Q: What does r2SCAN give for SrTaO2N (space group Ima2)?
A: The pressure coefficient of the band gap dE_g/dP is 9.0 meV/GPa, the calculated hydrostatic deformation potential of the gap (dE_g/dlnV) is -1.72 eV, the calculated direct band gap deformation potential ∂E_g,dir/∂ln V is -2.15 eV and the modulus of hydrostatic compression is 191 GPa.

Task: estimate the r²SCAN+U result for BaFeNpO5 (space group C2/c).
Answer: minimum iron–oxygen bond distance d_min 1.99 angstrom, minimum neptunium–oxygen bond distance d_min 2.04 angstrom and minimum barium–oxygen bond distance d_min 2.63 angstrom

Task: estimate the r2SCAN result for CsMg4Pb2 (space group R-3m).
Answer: mean imaginary dielectric constant ε₂ due to interband transitions at wavelengths of 800 to 2500 nm 21

Q: What does r²SCAN+rVV10 give for CsTl2AtF2 (space group P2_1/m)?
A: The formation energy from the elements is -1.8 eV/atom.

Task: estimate the r²SCAN+U+rVV10 result for TlHgVCl4 (space group P21/m).
Answer: magnetisation μ_0M 0.11 T

Task: estimate the r2SCAN result for Ti3NbSn2N2 (space group P3m1).
Answer: D(E_F) 0.58 per eV per atom

Task: estimate the r2SCAN result for Ti4VMn5 (space group P4/mmm).
Answer: spectral reflectance R(λ) at 450 nm 49 %, spectral reflectance R(λ) at 550 nm 46 %, spectral reflectance R(λ) at 633 nm 48 % and spectral reflectance R(λ) at 650 nm 49 %

Q: What does r²SCAN+rVV10 give for Ca7TeBr12 (space group R-3)?
A: The calculated direct gap E_g^dir is 4.32 eV and the bandgap calculated with spin–orbit coupling (SOC) is 4.08 eV.

Q: What does r2SCAN give for Au8Sn3Bi3 (space group C2/m)?
A: The 6s-projected electron count per Bi site in the occupied bands is 1.9, the DOS-weighted average of E − E_F over occupied Bi 6s states is -11.09 eV, the 6p-projected electron count per Bi site in the occupied bands is 3.2 and the DOS-weighted average of E − E_F over occupied Bi 6p states is -3.35 eV.

Task: estimate the r2SCAN result for the 119Sn Mössbauer spectrum of La2ScSnO (space group P4/mmm).
Answer: δ_IS (Sn, rel. to CaSnO3 or SnO2) 1.84 mm/s, quadrupole splitting ΔE_Q of Sn 0.81 mm/s, Sn-site V_zz -9.72 ×10²¹ V/m² and Sn quadrupolar asymmetry parameter η_Q 0.00

Task: estimate the r²SCAN+rVV10 result for Cs4GeSiS6 (space group Cm).
Answer: Ge-site V_zz -9.38 ×10²¹ V/m², Ge quadrupolar asymmetry parameter η_Q 0.78, absolute value of the nuclear quadrupole coupling constant of germanium 44.4 MHz, maximum germanium nuclear quadrupole resonance (NQR) frequency 7.03 MHz, Si-site V_zz -3.62 ×10²¹ V/m² and Si quadrupolar asymmetry parameter η_Q 0.85

Task: estimate the r2SCAN result for Cu4GaP10 (space group R3m).
Answer: Re ε_r at 633 nm wavelength 17 and imaginary dielectric function ε_2(633 nm) 6.3

Q: What does r2SCAN give for TiV5Au2 (space group P-4m2)?
A: The mean Bader atomic volume of titanium is 10.5 Å³, the mean Bader atomic volume of vanadium is 12.2 Å³ and the mean Bader atomic volume of gold is 23.6 Å³.

Q: What does r²SCAN+rVV10 give for C12H13N3O2S (space group P-1)?
A: The average Bader charge of C is 0.14 e, the average Bader charge of H is 0.15 e, the average Bader charge of O is -1.40 e, the average Bader charge of N is -1.38 e and the average Bader charge of S is 3.24 e.

Task: estimate the r2SCAN result for La5In4Ge (space group P4/mmm).
Answer: closest La–La contact distance 3.10 angstrom, minimum lanthanum–germanium bond distance d_min 3.21 angstrom and minimum lanthanum–indium bond distance d_min 3.42 angstrom

Task: estimate the r²SCAN shifted to the HSE06 gap result for CeB12H12 (space group P31c).
Answer: refractive index for 589 nm light polarised normal to the c axis 1.46 and index of refraction for c-polarized light (589 nm) 1.55